Simulation summary

Q: What does LAK + defect scattering theory give for N in an interstitial position in Pt2Al3 (P-3m1, no. 164) (after kicking one platinum atom out of its site) (remark: not checked against measurements; less reliable, as a host atom has left its site; spin-orbit coupling would change it)?
A: The direction-averaged residual resistivity per atomic percent in the dilute limit is 44.6 μΩ cm per at.%.

Task: estimate the r2SCAN + defect scattering theory result for Cl substituting for Re in an off-center position in Al6Re (Cmcm, no. 63) (remark: not checked against measurements; only the initial slope, as a whole at.% may add far less; may depend on the cell's size).
Answer: direction-averaged residual resistivity per atomic percent in the dilute limit 159 μΩ cm per at.%, dρ_0,a/dc (c → 0) 257 μΩ cm per at.%, Δρ_0,b/c in the dilute limit 111 μΩ cm per at.% and specific residual resistivity along the c axis (dilute limit) 109 μΩ cm per at.%

Task: estimate the RPBE + defect scattering theory result for C at a vacancy of Pt near Pt on Si's site in PtSi (Pnma, no. 62) (remark: not checked against measurements; the crystal distorts easily, so it may depend on the cell; may depend on the cell's size).
Answer: direction-averaged residual resistivity per atomic percent in the dilute limit 64.0 μΩ cm per at.%

Q: What does LAK + defect scattering theory give for a complex of a Ni vacancy defect and C in an interstitial position in Al3Ni (Pnma, no. 62) (remark: not checked against measurements; a host atom left its site as it relaxed; another form has nearly the same energy)?
A: The direction-averaged residual resistivity per atomic percent in the dilute limit is 48.9 μΩ cm per at.%.